Relaxed structures from a DFT study of interstitial H in a stack of amorphous HfO2 and amorphous SiO2 between TiN(001) electrodes with 1.7 more O per nm²

They can include metastable forms and reference structures, such as a clean host or a free molecule. Learned potentials proposed many of the starting structures, and made any amorphous part.

A periodic cell (Hf35N65O122Si24Ti65), relaxed in HSE06:
311
Lattice="10.79 0 0 0 10.79 0 -0.2897 2.055 31.5144" pbc="T T T"
N 10.541 1.142 0.025
N 3.905 1.954 0.044
N 1.418 3.59 0.018
N 5.524 4.439 0.039
N 0.55 7.74 0.042
N 6.363 0.3 0.056
N 8.047 2.767 0.12
N 9.682 5.291 0.1
N 7.177 6.871 0.112
N 4.657 8.559 0.081
N 8.855 9.428 0.05
N 2.243 10.249 0.081
Ti 4.313 10.628 0.105
Ti 5.936 2.32 0.196
Ti 3.458 4.05 0.162
Ti 1.017 5.711 0.168
Ti 5.059 6.51 0.171
Ti 2.622 8.135 0.168
N 8.449 0.705 2.108
Ti 10.536 1.102 2.1
N 1.799 1.534 2.076
Ti 3.858 1.927 2.121
N 5.964 2.356 2.141
Ti 8.088 2.76 2.107
N 10.11 3.19 2.077
N 3.462 4.012 2.122
N 7.617 4.828 2.105
N 0.957 5.676 2.111
Ti 3.053 6.08 2.096
N 5.129 6.511 2.127
Ti 7.22 6.92 2.109
N 9.271 7.346 2.088
N 2.612 8.178 2.112
N 6.794 9.003 2.079
Ti 8.84 9.408 2.141
N 0.129 9.836 2.061
Ti 2.178 10.312 2.134
N 4.303 10.659 2.116
Ti 6.406 0.305 2.156
Ti 1.346 3.518 2.156
Ti 5.615 4.445 2.184
Ti 9.611 5.263 2.151
Ti 0.496 7.805 2.167
Ti 4.75 8.598 2.171
N 10.518 1.122 4.213
N 3.861 1.949 4.244
Ti 5.944 2.315 4.182
N 8.035 2.78 4.243
N 1.381 3.598 4.199
Ti 3.436 4.039 4.208
N 5.53 4.436 4.231
N 9.683 5.258 4.211
Ti 1.002 5.699 4.196
N 3.051 6.098 4.242
Ti 5.084 6.526 4.181
N 7.202 6.917 4.228
N 0.544 7.765 4.201
Ti 2.602 8.14 4.222
N 4.707 8.585 4.224
Ti 6.811 9.033 4.207
N 8.864 9.418 4.209
Ti 0.113 9.827 4.238
N 2.209 10.255 4.215
Ti 4.332 10.672 4.238
N 6.379 11.063 4.229
Ti 8.4 0.732 4.317
Ti 1.837 1.536 4.278
Ti 10.105 3.209 4.27
Ti 7.609 4.817 4.286
Ti 9.296 7.3 4.275
Ti 10.514 1.085 6.313
N 1.799 1.54 6.326
N 5.947 2.358 6.319
Ti 1.348 3.568 6.271
N 3.449 4.034 6.286
Ti 5.563 4.474 6.273
Ti 9.647 5.272 6.263
N 0.966 5.689 6.333
N 5.127 6.516 6.289
Ti 0.565 7.79 6.254
N 2.643 8.18 6.309
Ti 4.743 8.555 6.263
Ti 8.87 9.392 6.284
Ti 2.192 10.278 6.303
N 4.302 10.663 6.316
Ti 6.396 11.053 6.301
N 8.439 0.697 6.353
Ti 3.883 2 6.4
Ti 7.991 2.792 6.429
N 10.079 3.188 6.385
N 7.612 4.849 6.359
Ti 3.114 6.092 6.387
Ti 7.148 6.904 6.391
N 9.27 7.329 6.369
N 6.802 9.004 6.376
N 0.129 9.826 6.358
Ti 1.769 1.514 8.348
Ti 3.411 4.071 8.327
N 5.506 4.452 8.332
Ti 2.613 8.205 8.345
N 4.758 8.611 8.332
Ti 4.399 10.608 8.261
Ti 8.37 0.688 8.386
Ti 5.888 2.344 8.396
Ti 10.164 3.279 8.39
N 1.357 3.61 8.368
Ti 7.593 4.775 8.412
N 9.691 5.245 8.388
Ti 0.917 5.719 8.39
Ti 5.131 6.546 8.369
Ti 9.354 7.294 8.422
N 0.564 7.777 8.387
N 8.881 9.406 8.365
Ti 0.064 9.758 8.41
N 6.35 11.074 8.443
N 10.52 1.116 8.495
N 3.83 1.948 8.525
N 3.045 6.142 8.483
N 7.215 6.92 8.519
Ti 6.832 9.084 8.512
N 2.268 10.226 8.545
N 8.021 2.771 8.622
O 1.794 1.366 10.347
O 3.098 4.139 10.382
O 2.879 8.22 10.351
O 0.181 9.891 10.411
O 8.472 0.724 10.453
O 5.756 2.485 10.499
O 7.553 4.785 10.472
O 5.157 6.51 10.501
O 9.211 7.15 10.495
O 1.006 5.869 10.569
Hf 3.204 6.226 10.618
O 7.109 8.939 10.572
Hf 3.738 2.205 10.678
O 10.372 3.055 10.747
Hf 7.152 6.806 10.691
Hf 7.666 2.788 10.843
Hf 10.534 1.024 11.007
Hf 2.133 9.984 10.965
O 3.925 11.064 11.578
Hf 1.109 4.084 11.652
Hf 10.503 7.168 11.964
Hf 7.878 10.164 12.023
O 1.404 8.311 12.34
O 2.735 2.792 12.379
O 6.712 1.084 12.549
O 1.174 11.166 12.494
O 10.442 5.193 12.65
O 2.57 5.603 12.611
O 9.347 1.037 12.67
O 9.317 8.818 12.72
O 7.911 3.426 12.803
O 7.061 6.591 12.839
O 6.118 9.433 12.996
O 4.991 4.332 13.154
Hf 4.962 11.023 13.354
Hf 6.746 4.74 13.778
O 4.171 7.673 13.825
O 1.109 3.416 13.864
Hf 2.268 7.334 13.852
Hf 3.23 4.04 14.012
Hf 8.049 1.732 14.094
Hf 1.839 1.077 14.221
O 10.622 7.141 14.155
Hf 6.109 7.814 14.226
O 3.251 10.318 14.345
O 8.211 10.387 14.424
O 3.778 2.013 14.514
Hf 10.615 4.796 14.65
Hf 9.792 9.001 14.739
O 0.193 10.728 14.979
O 9.599 2.982 15.061
O 1.845 5.643 15.054
O 5.994 11.55 15.057
O 6.74 3.182 15.174
O 5.972 6.046 15.226
O 8.527 5.219 15.518
O 7.993 8.102 15.5
O 1.837 8.438 15.521
O 5.51 9.069 15.802
O 4.066 4.073 15.944
O 8.25 1.424 16.223
O 1.408 1.919 16.2
Hf 4.99 2.138 16.294
Hf 3.588 9.281 16.26
Hf 7.17 10.302 16.307
Hf 10.309 1.104 16.552
O 3.555 7.044 16.599
Hf 8.216 3.481 16.722
O 0 5.319 16.749
O 10.336 7.896 16.718
Hf 1.467 6.825 16.839
O 3.545 11.206 16.845
Hf 4.973 5.608 16.897
Hf 8.623 6.717 16.941
O 9.214 10.119 16.997
O 6.249 3.834 17.534
O 6.19 11.617 17.608
O 9.914 2.772 17.699
O 6.696 6.732 17.699
Hf 2.28 1.562 18.046
O 0.598 11.02 18.093
O 4.118 2.556 18.212
O 1.51 8.463 18.246
O 6.972 9.302 18.187
O 8.701 4.954 18.265
Hf 10.333 9.188 18.423
O 4.095 9.028 18.519
Hf 0.07 4.302 18.577
O 1.613 5.782 18.657
O 4.477 6.165 18.786
O 1.526 3.116 19.031
O 9.151 7.439 18.997
Hf 5.705 7.899 19.053
O 7.585 2.058 19.34
Hf 5.871 3.016 19.337
Hf 7.056 10.948 19.397
Hf 2.523 9.123 19.823
O 2.741 11.277 19.886
O 9.04 10.269 19.953
Hf 2.96 5.656 20.129
Hf 8.421 5.903 20.134
O 5.339 11.956 20.189
O 0.476 9.256 20.432
O 10.17 4.765 20.548
O 7.06 4.307 20.566
O 4.606 4.438 20.645
O 6.32 6.65 20.613
O 6.273 9.335 20.642
O 3.131 7.514 20.72
Si 3.929 11.665 20.92
Si 10.034 9.989 21.226
Si 5.9 5.212 21.284
O 1.729 5.059 21.584
O 4.108 10.205 21.651
O 3.717 2.094 21.949
Si 0.286 4.502 21.961
O -0.193 11.29 21.953
O 8.414 6.207 22.052
Si 5.658 9.768 22.069
O 0.331 2.934 22.315
O 9.318 9.041 22.324
O 6.495 11.073 22.559
O 5.767 5.175 22.874
Si 0.422 1.516 23.039
O 5.608 8.688 23.249
O 10.372 5.168 23.255
O 1.955 11.898 23.39
Si 3.354 1.878 23.544
O 6.539 2.759 23.507
Si 8.924 5.852 23.527
O 0.642 8.411 23.676
Si 9.818 8.605 23.817
Si 6.207 12.01 23.876
Si 6.407 4.279 24.081
O 3.17 9.16 24.067
O 4.604 11.834 24.155
O 7.882 4.897 24.333
O 9.111 7.25 24.309
O 3.198 3.187 24.466
Si 4.599 8.53 24.503
O 10.458 12.152 24.453
O 4.325 6.976 24.832
Si 1.752 8.849 24.774
O 9.54 9.759 24.9
O 7.081 11.483 25.083
O 5.409 4.246 25.359
O 1.233 10.184 25.494
Si -0.23 10.885 25.485
Si 3.864 3.903 25.781
O 1.969 7.641 25.831
O 5.128 9.171 25.888
O 2.981 5.214 26.104
Si 3.304 6.767 26.097
Si 7.16 11.584 26.709
O 7.858 2.216 27.001
O 10.261 11.348 26.966
O 3.769 3.103 27.164
O 7.88 10.218 27.19
O 5.627 11.711 27.221
O 4.029 7.351 27.429
Si 4.93 8.713 27.458
O 8.226 4.822 27.626
O 1.695 12.45 27.65
O 8.694 7.51 27.654
O 10.172 3.007 27.842
Si 8.578 3.275 28.008
Si 7.921 8.889 28.147
Si 0.121 12.371 28.05
O 6.337 8.471 28.16
O 4.172 9.875 28.31
Si 2.831 2.545 28.381
Si 8.549 6.133 28.565
Si 4.994 11.263 28.641
O 3.918 12.38 29.219
O 2.095 3.517 29.413
O 8.087 2.932 29.5
O 9.799 5.656 29.492
O 8.666 9.294 29.514
O -0.074 11.821 29.53
O 7.341 6.516 29.579
O 6.221 11.056 29.621
Ti 8.129 2.788 31.31
Ti 1.651 3.598 31.28
Ti 9.882 5.287 31.313
Ti 8.967 9.34 31.315
Ti 7.263 6.846 31.371
Ti -0.194 11.867 31.363
N 2.755 8.15 31.454
Ti 6.51 11.118 31.469
